First-principles data

According to r²SCAN, the Au3Ag2In(001) surface (#10) (12.8 Å thick layer) (remark: doubtful: the k-mesh, or the interpolation on it, may be too coarse) has an E_vac − E_F of 4.4 eV. According to optB88-vdW, Sr substituting for Ti (site 2 of 2) in D024 TiPt3 (P63/mmc) (1 in 12) has a N(E) within ~0.4 eV of E_F of 0.494 states/eV per atom. According to HISS, the Sr3CaS4(110) surface (#123) (8.8 Å thick layer) (remark: doubtful: it includes the strain energy of another functional's geometry) has a surface energy σ of 0.4 J m-2. At the r2SCAN+rVV10 level, the In3AlAs4(11-20) surface (#156) (4.2 Å thick layer) shows a surface energy σ of 0.6 J m-2. At the PET-OMat-S (machine-learned potential) level, BaNi2SnSb (#129) shows a volume of 22 Å^3/atom. At the GGA-PBEsol level, the (111) surface of Mg3Ga (Pm-3m) (12.5 Å film) shows an E_vac − E_F of 3.8 eV. According to r2SCAN+D3(BJ), the NbVB(100) surface (#139) (8.2 Å thick layer) has a surface energy σ of 3.9 J m-2. At the BLYP level, YPt2Ge (Pnma) (remark: doubtful: it includes the strain energy of another functional's geometry) shows a heat of formation of -0.9 eV atom⁻¹. At the r²SCAN level, the (100) surface plane of tricobalt boride (Co3B) (#62) (7.6 Å thick layer) shows a surface energy σ of 2.9 J m-2. At the GGA-PBEsol level, the In4Bi(001) surface (#12) (16.5 Å thick layer) shows a surface energy σ of 0.4 J m-2. At the HISS level, a neutral W self-interstitial (W_i) in W2MoSe2Te4 (#187) (36-site supercell) (remark: doubtful: the moment doesn't fit the electron count, so bands are partly filled on this k-mesh) shows a calculated electronic gap between occupied and empty levels of 0.000 eV, a total magnetic moment per cell of 1 μB and a maximum spin magnetic moment on a single atom of 0.829 μB. At the GAM level, a neutral Si vacancy (V_Si) (site 2 of 2) in Y8Si5As (#82) (vs. pure elements, 28 atoms/cell) (remark: doubtful: it includes the strain energy of another functional's geometry) shows an E_form of 1.8 eV. According to r2SCAN+rVV10, a neutral Cl-on-Ni antisite (Cl_Ni) in Fr2NiCl6 (#225) (vs. pure elements, 36 atoms/cell) has an E_form of 5.4 eV. At the GGA-PBEsol level, Fe5PtPd2Ni2 (#99) shows a N(E) within ~0.4 eV of E_F of 0.808 states/eV per atom, a spin polarization around the Fermi energy of -49.53 %, a polycrystalline shear modulus in the Voigt-Reuss-Hill approximation of 98.79 GPa, a Hill-averaged Young's modulus of 256.5 GPa, a second-order elastic constant C11 of 396.7 GPa and a second-order elastic constant C12 of 76.40 GPa. At the vdW-DF3-opt2 level, the (001) surface of Ti2NbSn (Cmcm) (9.4 Å film) shows a calculated electronic band gap of 0.0 eV. According to HISS, the Mn2CoZn(110) surface (#99) (6.0 Å thick layer) (remark: doubtful: the run may have ended in a false, metastable or unconverged electronic or spin state) has a N(E) within ~0.2 eV of E_F of 0.194 states/eV per atom, a spin polarization around the Fermi energy of 36.01 % and a maximum spin magnetic moment on a single atom of 4.194 μB.